| Compound | Space group | Case | Method | Calculated energy gap [eV] |
|---|---|---|---|---|
| (010) orthorhombic GeNi surface | Pnma, #62 | t$_{film}$ = 5.1 Å | DFT-r2SCAN | 0.00 |